{"formula": "cubic boron monophosphide", "case": "substitutional fluorine on the phosphorus site, neutral, F relaxed off-center, defect concentration 1 × 10²⁰ cm⁻³", "xc": "PBEsol (partly with r²SCAN force constants) + T-matrix and Boltzmann transport", "remark": "the same calculation in r2SCAN missed its lab check; from a small supercell, whose images affect the defect strongly", "defect contribution to the mean phonon scattering rate at 1.5 THz [ns⁻¹]": 0.29, "defect contribution to the mean phonon scattering rate at 2 THz [ns⁻¹]": 1.0, "defect contribution to the mean phonon scattering rate at 3 THz [ns⁻¹]": 8.4, "defect contribution to the mean phonon scattering rate at 4 THz [ns⁻¹]": 190, "defect contribution to the mean phonon scattering rate at 6 THz [ns⁻¹]": 120, "defect contribution to the mean phonon scattering rate at 8 THz [ns⁻¹]": 130}
{"formula": "Pd13Tl9", "sg": "P-3m1, trigonal", "case": "crystal structure from r2SCAN", "xc": "HSE06 + Boltzmann transport with a constant mean free path", "remark": "the same calculation in r2SCAN missed its lab check", "apparent carrier density 1/(e·abs(⟨RH⟩)) at 295 K [×10²² cm⁻³]": 1.90, "Hall mobility per nm of mean free path at 295 K [cm²/Vs]": 1.26}